First-principles data

cation-ordered orthorhombic TiZnN2
functional: G0W0 with spin-orbit coupling
theoretical bandgap energy: 3.61 eV